Calculated properties

amorphous indium gallium zinc oxide with an atomic ratio of In:Ga:Zn = 3:2:1, O atom (bonded to 1 In, 1 Ga and 1 Zn; 2.96 Å from the defect) at an O vacancy (charge +2; the missing O was bonded to 1 In, 1 Ga and 1 Zn; nearest metals Ga at 2.2 Å, In at 2.5 Å, Zn at 2.6 Å, In at 3.1 Å and Ga at 3.5 Å) | HSE06 on r²SCAN geometries (remark: such values missed their lab check; a learned potential made the glass) | quadrupole coupling C_Q of ¹⁷O: 4.79 MHz
H elimination from adsorbed CH3CHCH2 to adsorbed CH2CHCH2 on Si-terminated PtSi(011) (lattice axes b < a < c) carrying 15.8 preadsorbed Si/nm², cell cross-section 1.58 nm^2 | optB88-vdW//rev-vdW-DF2 (remark: the same calculation in rev-vdW-DF2 missed its lab check on clean surfaces' barriers; the surface itself rearranges; the barrier may be too high, as the path starts above the reactants' lowest state; the search may have missed a lower arrangement of the layer) | activation barrier from the adsorbed reactant: 1.93 eV
an O vacancy near the interface of amorphous SiO2 on monolayer MoS2, 5.5 Å into the amorphous SiO2 from interface 2, at a site bonded to 2 Si | HSE06+D3(BJ) (remark: one site in one model; not converged with the cell's size; this method missed its lab check) | effective correlation energy U (charge +1): -1.78 eV
bare Ru(0001) surface, C atom (bonded to 3 H and C; one of 4 alike) of intact adsorbed Hf(OEt)4, adsorbed at an areal density of 0.63/nm² | RPBE ΔSCF on r²SCAN+rVV10 geometries (remark: its lab check passed, but had no case like this) | core-level C 1s binding energy (from the Fermi level, calibrated to one measured line): 284.41 eV
gaseous Ga(SiH3)3, name: tris(silyl)gallium | binary-encounter-Bethe (BEB) theory on G0W0 levels//ωB97X-D3(BJ) (remark: not checked against measurements) | total electron-impact ionization cross section at 10 eV: 0.301 Å² | total electron-impact ionization cross section at 12 eV: 1.16 Å² | total electron-impact ionization cross section at 15 eV: 4.01 Å² | total electron-impact ionization cross section at 20 eV: 8.74 Å² | total electron-impact ionization cross section at 30 eV: 14.5 Å² | total electron-impact ionization cross section at 50 eV: 17.9 Å²
the reaction 5 TiCpCl3(g) + 7 SiH3CH3(g) → Ti5Si3(s) + 5 CpH(g) + 7/2 C2H4(g) + 4 SiH3Cl(g) + 11 HCl(g) | optB88-vdW//rev-vdW-DF2 (remark: this method missed its lab check, putting depositions too far uphill) | electronic reaction energy: 22.35 eV | reaction free energy with each gas at 1 bar (200 °C): 14.49 eV | reaction free energy with each gas at 1 bar (300 °C): 13.00 eV | reaction free energy with each gas at 1 bar (400 °C): 11.52 eV
Cr-for-Mo substitution in a suspended 2H Janus MoSSe monolayer | rev-vdW-DF2 | most stable charge with Fermi level in mid gap: 0.00 e
NF3 adsorbed on bare rutile-phase SnO2(110), molecular adsorption, coverage 0.78 nm⁻² | ωB97M-V//r²SCAN+rVV10 (remark: not checked against measurements; depends on the slab's thickness; at best metastable, as a reacted form is lower in r2SCAN+rVV10) | adsorption energy (negative if bound): -0.58 eV
amorphous InGaZnO4 with 6.9 OH per nm², band of the bend of OH bonded to two Zn (mixed with the bend of OH bonded to Ga and Zn; the higher in wavenumber of 2 such; 2 modes per cell) at the reacting site after the step O-H* + O-AlCl2* → (O)2AlCl* + HCl (earlier: AlCl3 monomer binds at O-H and loses Cl as HCl), 1.2 nm² cell | r²SCAN+rVV10 (remark: such values missed their lab check in r2SCAN+rVV10; one small patch, and a learned potential made the glass; other bonds also changed, which the equation doesn't show; the product may have lower forms) | harmonic wavenumber (intensity-weighted mean): 833 cm-1 | harmonic wavenumber with D in place of H: 627 cm-1
rhombohedral Sb2Te3 in R-3m, Co on Sb's site | hybrid DFT (HSE06) (remark: an unsure finite-size correction; spin-orbit coupling matters here, and is left out; less sure for a partly filled d or f shell; a charge may not be stable; this method missed its lab check) | transition level above valence band (-1/-2): 0.40 eV | transition level below conduction band (-1/-2): 0.07 eV
4H-SiC in P63mc, F on C's site next to vanadium (V, which isn't a vacancy) on Si's site, 4H polytype, charge +2, spin 1, on the hexagonal site of C and the quasi-cubic site of Si, about C1 symmetry | r²SCAN on HSE06 geometries | net spin on all the C atoms: -0.02 electrons | net spin on all the F atoms: 0.05 electrons | net spin on all the Si atoms: 0.11 electrons | net spin on all the V atoms: 1.86 electrons
amorphous In-Ga-Zn oxide (In:Ga:Zn = 5:1:6), hydroxyl's O at interstitial H (charge -1; with two electrons trapped on metals) | HSE06 on r²SCAN geometries (remark: such values missed their lab check; a learned potential made the glass; most sites may ionize in a larger cell; some sites aren't minima in HSE06; most sites include a lasting rearrangement of the glass; most sites are probably less stable than at charge +1) | size of the quadrupole coupling C_Q of ¹⁷O (mean over 31 sites): 5.51 MHz | size of the quadrupole coupling C_Q of ¹⁷O (lowest of 31 sites): 2.80 MHz | size of the quadrupole coupling C_Q of ¹⁷O (highest of 31 sites): 7.03 MHz | scatter (1σ) of the size of the quadrupole coupling C_Q of ¹⁷O (over 31 sites): 1.11 MHz | size of the quadrupole coupling C_Q of ¹⁷O (mean over the 6 sites where it's bonded to 2 In and 1 Zn): 4.90 MHz | size of the quadrupole coupling C_Q of ¹⁷O (mean over the 4 sites where it's bonded to 1 In, 1 Ga and 1 Zn): 6.06 MHz
tungsten-doped α-Ga2O3, R-3c, with W substituting for 1.56% of the Ga atoms (6.5×10²⁰ /cm³), regularly spaced neutral dopants, constrained to the pristine r2SCAN cell, no SO coupling | TASK on r²SCAN geometries (remark: not checked against measurements) | theoretical mean energy of the majority-spin impurity band in the gap (above the valence band edge): 3.80 eV | theoretical bottom of the majority-spin impurity band in the gap (above the valence band edge): 3.77 eV | theoretical top of the majority-spin impurity band in the gap (above the valence band edge): 3.87 eV | filling of the majority-spin impurity band in the gap: 100 % | share on W of the majority-spin impurity band in the gap: 79 % | share on W's neighbors of the majority-spin impurity band in the gap: 13 %
Li-Ti co-doped h-BN-like GaN (4.17% Li, 8.33% Ti of cation sites), constrained to be planar, zero stress, one Ga42Ti4Li2N48 special quasirandom structure (SQS) | HSE06 on r²SCAN+rVV10 geometries (remark: not checked against measurements) | highest filled level relative to the wurtzite phase's (aligned at the anions): 0.21 eV | lowest empty level relative to the wurtzite phase's (aligned at the anions): 0.00 eV
wurtzite-phase Al0.67Sc0.33N(0001) layer between two molybdenum (110) contacts held at the same potential, 8 cation planes thick, ordered alloy with zigzag chains of the rarer cation, bcc Mo strained to fit the film, single domain, with Y in place of all the outermost cations at its top interface, polarized away from the top interface, at the interface that the polarization points away from | r²SCAN+rVV10 (remark: not checked against measurements; the film reconstructed here) | areal density of contacts from the film's N to the electrode's Mo: 25.3 per nm² | shortest length of contacts from the film's N to the electrode's Mo: 1.97 Å | mean length of contacts from the film's N to the electrode's Mo: 2.17 Å | areal density of contacts from the film's Y to the electrode's Mo: 42.2 per nm² | shortest length of contacts from the film's Y to the electrode's Mo: 2.98 Å | mean length of contacts from the film's Y to the electrode's Mo: 3.52 Å
the reaction Ir(acac)(CO)2* → Ir(CH3C(O)CC(CH3)O)(CO)2* + H* on Ir(211) precovered with 7.7 O per nm², 1.82 nm² cell, acac: acetylacetonate | harmonic transition-state theory on rev-vdW-DF2 (remark: this method missed its lab check on clean surfaces' barriers; an adsorbed state may be short-lived; it may split as it lands; may be too fast, as any rise to the separated fragments isn't counted) | log10 of the forward rate constant in s⁻¹ (200 °C): 2.4 | log10 of the forward rate constant in s⁻¹ (300 °C): 4.4 | log10 of the forward rate constant in s⁻¹ (400 °C): 5.8
the gas-phase ligand exchange TaH3Cp2 + AlCl3 → TaH3CpCl + AlCpCl2 | transition-state theory with Eckart tunneling on PW6B95-D3(BJ)//ωB97X-D3(BJ) (remark: not checked against measurements; the pair may be trapped as a complex) | log10 of the rate constant in cm³ molecule⁻¹ s⁻¹ (100 °C, high-pressure limit): -26.4 | log10 of the rate constant in cm³ molecule⁻¹ s⁻¹ (200 °C, high-pressure limit): -24.0 | log10 of the rate constant in cm³ molecule⁻¹ s⁻¹ (300 °C, high-pressure limit): -22.5 | log10 of the rate constant in cm³ molecule⁻¹ s⁻¹ (400 °C, high-pressure limit): -21.4
B(CH3)3 + SiH3N(CH3)2 → B(CH3)2(N(CH3)2) + SiH3CH3 ligand-transfer reaction in the gas phase | ωB97X-D3(BJ) | reaction entropy at 298 K and 1 bar: -19.4 J/(mol K) | zero-point contribution to the reaction enthalpy: 5.9 kJ/mol
amorphous indium gallium oxide with an atomic In:Ga ratio of 3:1, In atom (with a share of the trapped electrons; neighbours O at 2.11, 2.15, 2.15 and 2.21 Å; nearest metal In at 2.86 Å; 3.98 Å from the defect) at interstitial H (charge -1; as a hydroxyl; nearest metals In at 2.5 Å, In at 2.6 Å, In at 2.8 Å, In at 3.0 Å and In at 3.3 Å) | HSE06 ΔSCF on r²SCAN geometries (remark: not checked against measurements; a learned potential made the glass; it may ionize in a larger cell; metals trap two of the electrons, and in HSE06 such forms are almost never as stable as charge +1; without the cell's charged background, about 0.2 eV higher per unit of positive charge) | core-level In 3d binding-energy shift (relative to its element's mean in the defect-free film): -0.28 eV
β-Si3N4(0001) with 6.0 NH2 and 6.0 NH per nm², band of the rock of NH2 bonded to Si (mixed with the motion of the slab's own bonds; 7 modes per cell) at the reacting site before the step N-H* + HfI4 → N-HfI3* + HI, 1.5 nm² cell | r²SCAN+rVV10 (remark: such values missed their lab check in r2SCAN+rVV10) | harmonic wavenumber (intensity-weighted mean): 877 cm-1 | harmonic wavenumber with D in place of H: 703 cm-1
amorphous indium zinc oxide with an atomic In:Zn ratio of 1:5, O atom (bonded to 1 In and 3 Zn; 3.74 Å from the defect) at an O vacancy (charge +2; the missing O was bonded to 4 Zn; nearest metals Zn at 1.9 Å, Zn at 1.9 Å, Zn at 2.1 Å, Zn at 2.3 Å and Zn at 3.4 Å) | HSE06 on r²SCAN geometries (remark: such values missed their lab check; a learned potential made the glass; includes a lasting rearrangement of the glass) | quadrupole coupling C_Q of ¹⁷O: 1.46 MHz
Mg_3 on clean GaAs(110), lowest-lying isomer found, unreacted with the support | DFT-PBEsol (remark: the same calculation in r2SCAN+rVV10 missed its lab check; may include a change of the surface itself; the flat form isn't level) | binding energy per atom against isolated adatoms (positive if bound): 0.02 eV | energy to detach one atom as an isolated adatom: 0.31 eV | energy per atom relative to the bulk metal: 0.18 eV | binding energy per atom against free atoms (positive if bound): 1.54 eV
(111)-oriented Si slab with each top Si atom singly terminated by H, one impact of a neutral 25 eV Ar atom, straight down the normal, aimed 1.72 Å off the H atom sitting 1.5 Å above the top and 1.72 Å off the Si atom at the top, slab at 0 K, depth measured downward from the host's highest atom, negative above | r²SCAN molecular dynamics (remark: one trajectory, not a mean) | kinetic energy of the projectile (at 1.2 fs): 25.01 eV | kinetic energy of the projectile (at 7.1 fs): 24.91 eV | kinetic energy of the projectile (at 13 fs): 24.46 eV | kinetic energy of the projectile (at 19 fs): 23.42 eV | kinetic energy of the projectile (at 25.1 fs): 21.40 eV | kinetic energy of the projectile (at 31.4 fs): 17.40 eV
two-layer HfSSe on SnS2 heterostructure in the AbC AcB stacking, with Se-Hf-S sequence from the bottom in the top layer, anion positions in capital letters, lowest plane first, strained to remove the lattice mismatch | DFT (LDA) (remark: not checked against measurements) | valence band maximum relative to the vacuum above: -5.778 eV | conduction band minimum relative to the vacuum above: -5.390 eV
sapphire (Al2O3), pair made of substitutional C on the Al site and substitutional Si on the Al site, lowest-energy structure taken separately for each charge | DD-r²SCAN (remark: the supercell may bias an open shell's anisotropy; not checked against measurements) | lowest principal value of the elastic dipole (positive if it expands the crystal) (charge +1, Fermi level at the valence band top): -16.4 eV | middle principal value of the elastic dipole (positive if it expands the crystal) (charge +1, Fermi level at the valence band top): -16.4 eV | highest principal value of the elastic dipole (positive if it expands the crystal) (charge +1, Fermi level at the valence band top): 8.8 eV
interstitial N at the coincidence interface of Al3Sc(111) with N-terminated wurtzite AlN(000-1), A = 1.16 nm² per solute, coincidence lattice of 4:13 surface meshes, azimuthal rotation 13.9°, AlN strained by 3.2% and 3.2% | DFT-PBEsol (remark: the same calculation in r2SCAN missed its lab check; an idealized interface, with no sites tried inside the AlN; the fracture surfaces are metastable; the conductor would break within itself first) | Rice-Wang change in the work of separation per solute atom (negative if embrittling) (solute on the Al3Sc fracture surface): 0.18 eV
F_O defect in a-Ga-Zn-O (Ga/Zn = 1/1), charge -1, in the fluoride state with two electrons trapped close by, F neighbours: Ga at 1.91 Å, Zn at 1.96 Å | DFT (r2SCAN) (remark: a learned potential made the glass) | highest harmonic wavenumber of the defect's atoms, with the host held: 438 cm-1 | Bader charge of that F: -0.80 e
monoclinic HfO2, pair made of substitutional S on the O site and F at an interstitial site, charge 0, spin 1/2, on the O site with 3 Hf at a mean 2.08 Å, about C1 symmetry, nucleus: O with 4 Hf at 2.16 to 2.31 Å, 2.94 Å from the atom with the most spin | r²SCAN on HSE06 geometries (remark: this charge is never the stable one) | net spin on the atom (in its Voronoi cell): 0.022 electrons
polar orthorhombic HfO2 (space group 29) with cation-site Lu at 6.25% and compensating O vacancies on 1.56% of the O sublattice, (111)-oriented film at 0% epitaxial strain, biaxial, one Hf30Lu2O63 special quasirandom structure, uniform switching through the t-phase | r²SCAN+rVV10 | mean travel of the anions relative to the cations: 0.542 Å | effective charge of an anion over its travel: -1.95 e
HfSiO4 in I41/amd, #141, pair made of substitutional Ti on the Hf site and a missing Si atom, charge -3, spin 1/2, about Cs symmetry, nucleus: Ti with 6 O at 1.75 to 2.39 Å, part of the defect, 3.73 Å from the atom with the most spin | PBEsol on HSE06 geometries (remark: not checked against measurements) | quadrupole coupling eQVzz/h of ⁴⁷Ti: -25.2 MHz
RuAl (110) surface, no adsorbates, etch step CH3Cl(g) → CH3 (on 1 Al and 2 Ru) + Cl (on 2 Ru) (CH3Cl breaking its C-Cl bond), 1.00 nm^2 surface supercell | transition-state theory on rev-vdW-DF2//r²SCAN+rVV10 (remark: not checked against measurements; its electronic state is in doubt; r2SCAN+rVV10's magnetism here may be an artefact) | log10 of the rate of crossing the barrier in s⁻¹ (from the gas at 1 Torr, per free site, 250 °C): 3.2 | log10 of the rate of crossing the barrier in s⁻¹ (from the gas at 1 Torr, per free site, 600 °C): 3.6 | log10 of the rate constant of crossing the barrier in s⁻¹ (from the adsorbed state, 25 °C): 2.8 | log10 of the rate constant of crossing the barrier in s⁻¹ (from the adsorbed state, 250 °C): 7.5 | log10 of the rate constant of crossing the barrier in s⁻¹ (from the adsorbed state, 600 °C): 10.2
amorphous indium gallium oxide with an atomic In:Ga ratio of 2:1, mean spectrum of 64 random O atoms, without defects, with a broadening of 1 eV, energy calibration based on the measured peak position of ZnO | r²SCAN with a full core hole (remark: such values missed their lab check; a learned potential made the glass) | onset of the O K-edge absorption (where the cross-section reaches 0.25 Mb): 531.83 eV | centroid of the O K-edge absorption (over 528 to 548 eV): 538.42 eV | peak energy of the O K-edge absorption (1st of 2 peaks): 533.8 eV | peak energy of the O K-edge absorption (2nd of 2 peaks): 538.4 eV